Computed values

According to r2SCAN, LaNiGa$_2$ (#63) has a density of 7.26 g/cm^3, a cohesive energy of 4.21 eV per atom and an electronic density of states at the Fermi level N(E$_F$) of 0.492 per eV per atom. At the r2SCAN level, Dy2Ni2Al (Immm) shows a density of 8.47 g/cm^3, an energy above the convex hull of competing phases of -9 meV per atom and an electronic density of states at the Fermi level N(E$_F$) of 0.56 per eV per atom. At the r2SCAN level, ZrSnW$_2$S$_6$ (#176) shows a density of 6.03 g/cm^3 and a cohesive energy of 5.23 eV per atom. According to r2SCAN, LaPdIn (#189) has a density of 8.23 g/cm^3, an energy above the convex hull of competing phases of -45 meV per atom, a cohesive energy of 4.36 eV per atom and an electronic density of states at the Fermi level N(E$_F$) of 0.91 per eV per atom. At the r2SCAN level, BaCu (#194) shows a density of 4.66 g/cm^3, a cohesive energy of 3.00 eV per atom and an electronic density of states at the Fermi level N(E$_F$) of 0.48 per eV per atom. According to r2SCAN, NiCuZn (#99) has a density of 8.96 g/cm^3, an energy above the convex hull of competing phases of 40 meV per atom, a cohesive energy of 3.47 eV per atom and an electronic density of states at the Fermi level N(E$_F$) of 0.31 per eV per atom. According to PBE, B2 CoBe has a density of 6.47 g/cm^3, an energy above the convex hull of competing phases of -110 meV per atom, a cohesive energy of 4.67 eV per atom and an electronic density of states at the Fermi level N(E$_F$) of 0.91 per eV per atom. In experiments on CoBe (Pm-3m), the density is 6.307 g/cm³ (X-ray density). According to r2SCAN, Ca3Pd4Pr (P4/mmm, tetragonal) has a density of 6.40 g/cm^3, an energy above the convex hull of competing phases of 21 meV per atom and an electronic density of states at the Fermi level N(E$_F$) of 0.31 per eV per atom. According to r2SCAN+rVV10, Ba$_3$Nb$_8$O$_{13}$ (#47) has a density of 7.03 g/cm^3, an energy above the convex hull of competing phases of 47 meV per atom, a cohesive energy of 6.81 eV per atom and an electronic density of states at the Fermi level N(E$_F$) of 0.33 per eV per atom. According to r2SCAN, BiCuO$_2$ (#166) has a density of 7.35 g/cm^3, an energy above the convex hull of competing phases of 141 meV per atom and a cohesive energy of 3.84 eV per atom. At the PBE level, La$_3$Sn (#221) shows a density of 6.92 g/cm^3, an energy above the convex hull of competing phases of -16 meV per atom, a cohesive energy of 4.45 eV per atom and an electronic density of states at the Fermi level N(E$_F$) of 1.46 per eV per atom. According to r2SCAN, BiRhO$_3$ (#148) has a density of 7.86 g/cm^3, an energy above the convex hull of competing phases of 76 meV per atom and a cohesive energy of 4.27 eV per atom. At the r2SCAN level, La$_3$Mg$_3$Ni$_2$Al (#189) shows a density of 4.99 g/cm^3, an energy above the convex hull of competing phases of 87 meV per atom, a cohesive energy of 3.53 eV per atom and an electronic density of states at the Fermi level N(E$_F$) of 0.57 per eV per atom. According to r2SCAN, Lu$_3$Y$_2$Pt$_2$In (#63) has a density of 10.31 g/cm^3, an energy above the convex hull of competing phases of 102 meV per atom, a cohesive energy of 5.22 eV per atom and an electronic density of states at the Fermi level N(E$_F$) of 0.89 per eV per atom. According to r2SCAN, BiCd$_2$GaO$_6$ (#146) has a density of 7.79 g/cm^3, an energy above the convex hull of competing phases of -3 meV per atom and a cohesive energy of 3.78 eV per atom. According to r2SCAN, podlesnoite (BaCa$_2$(CO$_3$)$_2$F$_2$) has a density of 3.63 g/cm^3, an energy above the convex hull of competing phases of -1 meV per atom and a cohesive energy of 5.96 eV per atom. Experimentally, BaCa2(CO3)2F2 (Cmcm) has a density of 3.6 g/cm³ (podlesnoite, calculated from X-ray cell). According to r2SCAN, NiCuSn2 (P-3m1) has a density of 8.43 g/cm^3, a cohesive energy of 3.88 eV per atom and an electronic density of states at the Fermi level N(E$_F$) of 0.37 per eV per atom. At the r2SCAN+rVV10 level, Ta$_2$Se$_3$ (#160) shows a density of 9.91 g/cm^3, a cohesive energy of 5.84 eV per atom and an electronic density of states at the Fermi level N(E$_F$) of 0.206 per eV per atom. In experiments on Ta2Se3 (Mo2S3 type, P21/m), the density is 10.04 g/cm³ (X-ray density, X-ray diffraction). At the r2SCAN level, SrBiAsO6 (P312) shows a density of 6.06 g/cm^3, an energy above the convex hull of competing phases of 115 meV per atom and a cohesive energy of 4.35 eV per atom. At the optB86b-vdW level, HgGa$_2$SeS$_3$ (#3) shows a density of 5.22 g/cm^3 and an energy above the convex hull of competing phases of 3 meV per atom. According to r2SCAN, SrAgSF (#73) has a density of 5.33 g/cm^3, an energy above the convex hull of competing phases of -21 meV per atom and a cohesive energy of 4.39 eV per atom. At the r2SCAN+rVV10 level, ThSe (#225) shows a density of 9.95 g/cm^3, a cohesive energy of 6.31 eV per atom and an electronic density of states at the Fermi level N(E$_F$) of 0.71 per eV per atom. When it is measured, the density is 10.2 g/cm³ (NaCl type, X-ray density, X-ray diffraction). At the r2SCAN+rVV10 level, Tl2CdCl4 (P21) shows a density of 5.16 g/cm^3, an energy above the convex hull of competing phases of 73 meV per atom and a cohesive energy of 2.87 eV per atom. According to r2SCAN+rVV10, RbYSe2 (R-3m) has a density of 4.56 g/cm^3, an energy above the convex hull of competing phases of -172 meV per atom and a cohesive energy of 4.68 eV per atom. At the r2SCAN level, Rb2SnTeO6 (R3) shows a density of 5.10 g/cm^3, an energy above the convex hull of competing phases of -13 meV per atom and a cohesive energy of 4.04 eV per atom. At the r2SCAN+rVV10 level, Cs$_2$ThCl$_6$ (#225) shows a density of 3.94 g/cm^3, an energy above the convex hull of competing phases of 17 meV per atom and a cohesive energy of 4.29 eV per atom. At the r2SCAN level, Cs$_2$Pt$_3$CdTl$_4$ (#191) shows a density of 7.50 g/cm^3, a cohesive energy of 3.06 eV per atom and an electronic density of states at the Fermi level N(E$_F$) of 0.41 per eV per atom. According to r2SCAN, EuIr$_2$As$_2$ (#129) has a density of 12.44 g/cm^3, a cohesive energy of 5.18 eV per atom and an electronic density of states at the Fermi level N(E$_F$) of 0.48 per eV per atom. At the r2SCAN level, BaIr2Ge2 (I4/mmm) shows a density of 10.38 g/cm^3, a cohesive energy of 5.50 eV per atom and an electronic density of states at the Fermi level N(E$_F$) of 0.20 per eV per atom. At the r2SCAN+rVV10 level, K4MgCl6 (R-3c) shows a density of 2.19 g/cm^3, an energy above the convex hull of competing phases of -6 meV per atom and a cohesive energy of 3.51 eV per atom. According to r2SCAN+rVV10, Sr$_3$AsN (#62) has a density of 4.49 g/cm^3 and a cohesive energy of 3.88 eV per atom. At the LDA level, Pb3Cl2F4 (I4/mmm) shows a density of 7.83 g/cm^3.